Computed values

[rev-vdW-DF2] surface reaction RhCl(PF3)2* + B* ⟶ Rh(PF3)2* + BCl* on the Rh(100) slab (remark: this method puts whole depositions too far uphill; a bond is so stretched that an adsorbate may be little more than its pieces; a ligand is bound by another atom than usual): ΔrE for separately adsorbed species = 0.35 eV